Simulation summary

Formula; Symmetry; Case; Functional; Remark; Net moment [μB/atom]
tetragonal Eu₆Hf₃Zr₂S₁₆; I4/mmm; -; PBE+U; -; 1.56
hexagonal EuYRu₄Al₆; P6/mmm; [11̄00], [0001] shear strain component = +2.25%; PBEsol; -; 0.60
monoclinic CoIrPt₂CuAl₅; Pm; -; PBEsol; -; 0.04
tetragonal MnAuAl₄; I422; ε_[001] = +0.75%, uniaxial; PBE; -; 0.36
cubic MnPtNiGe; F4̄3m; -; PBE; -; 1.00
trigonal Fe₂Ni; P3̄m1; -; revPBE; -; 1.89
tetragonal TiNbO₄; P4̄m2; at 6 gigapascals; HSE06; -; 0.17
tetragonal NdPd₂Si₂; I4/mmm; +0.8% (001) biaxial strain; PBEsol; -; 0.68
C14 Laves phase TiFe₂; P6₃/mmc; (0001) biaxial strain, ε∥ = -4.5%, ε⊥ = 0; PBEsol; -; 0.24
orthorhombic Y₃Mn₂Tl₄Ga₅; Immm; -; PBE; -; 0.00
monoclinic Sr₃V₂O₆; C2/m; -; PBE+U; -; 0.36
tetragonal MgCr₂O₄ (magnesium chromite); I4₁/amd; +3% (001) biaxial strain; PBEsol; -; 0.00
hexagonal VMoTe₄; P6̄m2; -; PBE; -; 0.16
Mn2Ni2N; Cmmm; at 6 GPa; PBE; -; 1.21
rhombohedral TaCr₄C₅; R3̄m; FM ordering; PBEsol; doubtful; 0.48
orthorhombic Sb₂TiScO₆; Pmm2; -; r²SCAN; -; 0.07
rhombohedral Fe₃Co₃Ga₂; R3̄m; -; PBE; "not the ground state; doubtful"; 0.25
C15 TaCo2; Fd-3m; -; LDA (VWN); -; 0.00
Hf3Ti2CrN6; Pm; -; HSEsol; -; 0.20
orthorhombic ScCrH₂; Pmmm; with the lattice vectors of ScVH₂; r²SCAN; -; 0.59
trigonal Hf₂ZrVTe₈; P3̄m1; -; vdW-DF-cx; -; 0.11
H12CuSnN2O6; P-1; -; HSE06; -; 0.05
trigonal MoVS₂Se₂; P3m1; (0001) biaxial strain, ε∥ = +2.4%, ε⊥ = 0; PBE+D3(BJ); -; 0.13
hexagonal CsVBr₃; P6₃/mmc; +3% (101̄0) biaxial strain; PBEsol; not the ground state; 0.60
tetragonal PdNi₂; I4/mmm; alternating spin-up and spin-down (100) planes; PBE; -; 0.00
cubic VS₂ (vanadium disulfide); Pa3̄; +2% (001) biaxial strain; PBE; -; 0.48
tetragonal AgCuMnF₆; P4₂nm; -; r²SCAN; -; 0.33
trigonal MnGeN₂ (manganese germanium nitride); P3m1; -2% (0001) biaxial strain; PBEsol; not the ground state; 0.53
HgCoAlO4; Imma; -; r²SCAN; -; 0.00
hexagonal ZrFe₆Ge₆; P6/mmm; [11̄00], [112̄0] shear strain component = +3%; PBE; -; 0.86
monoclinic LiMnOF₃; P2₁; -; PBE+U; -; 0.50
FeNiO2; C2/m; -1.5% uniaxial strain along [010]; PBEsol; -; 0.00